Within r²SCAN+rVV10, MoCl5 adsorbed on a full inhibitor layer of ethanol (bound by EtOH + OH* → C2H5O* + H2O; 3.4 per nm²), less one molecule per cell, on amorphous MoO₃ with 4.1 OH/nm² (model of the native oxide on Mo) (1.46 nm² cell) (remark: not checked against measurements; one patch of a glass that a learned potential made) is found to have an adsorption energy for molecular (undissociated) adsorption, negative if favourable of -1.62 eV.
Within ωB97M-V//r²SCAN+rVV10, SiH2Cl2 adsorbed on Si₀.₅Ge₀.₅(100)-2×1 surface with one hydrogen atom bonded to each end of every dimer (1.22 nm² cell) (remark: not checked against measurements; one random arrangement of the alloy) is found to have an adsorption energy for molecular (undissociated) adsorption, negative if favourable of -0.38 eV.
Bis(ethylcyclopentadienyl)ruthenium adsorbed on a full inhibitor layer of thiophene (bound by thiophene → C4H3S* + ½ H2; 3.9 per nm²) on bare TiN(100) (1.78 nm² cell) was studied in r²SCAN+rVV10 (remark: not checked against measurements), where its adsorption energy for molecular (undissociated) adsorption, negative if favourable equals -0.88 eV.
Within HSE06-D3(BJ)//r²SCAN+rVV10, AsH3 adsorbed on dimerized Si(100)-(2×1) surface saturated with one Cl atom per dimer atom (1.18 nm² cell) (remark: not checked against measurements) is found to have an adsorption energy for molecular (undissociated) adsorption, negative if favourable of -0.20 eV.
Within ωB97M-V//r²SCAN+rVV10, Si3H8 adsorbed on dried a-SiO₂ substrate with strained Si exposed at the surface and free OH at 1.4 groups/nm² (1.45 nm² cell) (remark: not checked against measurements; one patch of a glass that a learned potential made; the slab has a lower form) is found to have an adsorption energy for molecular (undissociated) adsorption, negative if favourable of -0.66 eV.
Acetylacetone (enol) adsorbed on amorphous HfO₂ with 6.7 OH/nm² (1.19 nm² cell) was studied in HSE06-D3(BJ)//r²SCAN+rVV10 (remark: not checked against measurements; one patch of a glass that a learned potential made), where its adsorption energy for molecular (undissociated) adsorption, negative if favourable equals -1.46 eV.
MoCl5 adsorbed on a full inhibitor layer of acetic acid (bound by AcOH → C2H3O2* + ½ H2; 7.2 per nm²) on clean Pt(111) (1.67 nm² cell) was studied in optB88-vdW//r²SCAN+rVV10 (remark: not checked against measurements; the adsorbed precursor is ionized, so this holds only at about one per cell), where its adsorption energy for molecular (undissociated) adsorption, negative if favourable equals -1.36 eV.
Within RPBE//r²SCAN+rVV10, NH3 adsorbed on a full inhibitor layer of butanethiol (bound by BuSH → C4H9S* + ½ H2; 5.7 per nm²) on clean Ru(0001) (1.57 nm² cell) (remark: r2SCAN+rVV10 missed its lab check on layers' densities and losses; includes a rearrangement of the surface) is found to have an adsorption energy for molecular (undissociated) adsorption, negative if favourable of 0.83 eV.